| crystal | space group | system | theory | remark | result |
|---|---|---|---|---|---|
| Al3Ga2InSb6 | Cm, no. 8 | Hg_Ga (site 2 of 2), 1 in every 6 substituted | DFT (r2SCAN) | - | computed maximum bandgap in the neighbourhood of the Fermi energy 0.649 eV; computed E_LUMO − E_HOMO 0.000 eV |
| ordered Zr0.75Ti0.25O2 (010) surface | Cmmm, no. 65 | t_film = 10.2 Å | DFT-PBEsol | - | E_surf 1.0 J/m² |
| Hg2CdSe2Te | Cmc2_1, no. 36 | - | DFT-PBEsol | - | VRH shear modulus G 13.69 GPa; VRH-averaged elastic modulus E 37.46 GPa; VRH Poisson's ratio 0.368; polycrystalline longitudinal sound velocity 3.007 km s⁻¹; isotropic aggregate VS 1.373 km s⁻¹; elastic-constant Debye temperature TD 147.5 K |
| MgTi5Ni6 | C2/m | Ta substituting for Ti (site 2 of 3), 1 in 10 | DFT (r2SCAN) | - | a-axis length 7.421 Å; lattice parameter b 12.71 Å; c lattice constant 4.240 Å; doped-site bond distance d_avg, averaged over the 8 nearest neighbours 2.555 Å; relative change in volume per atom 0.955 % |
| NaAg3TiTe4 | P-43m | Hg substituting for Ag, 1 in 12 | AM05 | - | total spin magnetic moment of the cell 0.999 Bohr magnetons; largest atomic spin magnetic moment 0.393 Bohr magnetons |
| Ni2RhBa2 | R-3m, no. 166 | - | PET-OMat-S (machine-learned potential) | - | formation energy per atom -0.1 eV/atom |
| NiRb2H4 | I4/mmm, no. 139 | - | GAM | - | me* 0.69 mₑ |
| ordered CuSn0.5Ge0.5O3 | Pmm2, no. 25 | - | MACE-MPA-0 (machine-learned potential) | doubtful: it includes the strain energy of another functional's geometry | formation energy per atom -1.2 eV/atom |
| Pt3In7 | Im-3m | Mn substituting for Pt, 1 in 12 | r2SCAN+rVV10 | - | substitutional energy 2.0 eV |
| CsCl-type RuV | - | Mn_V, 1 in every 16 substituted | DFT (r2SCAN) | - | a-axis length 2.996 Å; doped-site bond distance d_avg, averaged over the 8 nearest neighbours 2.637 Å |
| Ti5Si4 | P41212 | Al substituting for Si (site 2 of 2), 1 in 16 | MACE-MPA-0 (machine-learned potential) | - | substitutional energy 1.2 eV |
| α-Ta5Si3 | - | Fe_Ta (site 3 of 3), dopant: Fe, 10% | HISS | - | N(E) within ~0.4 eV of EF 0.263 states/eV per atom; degree of spin polarisation around EF 4.22 %; total spin magnetic moment of the cell 3.573 Bohr magnetons; largest atomic spin magnetic moment 3.349 Bohr magnetons |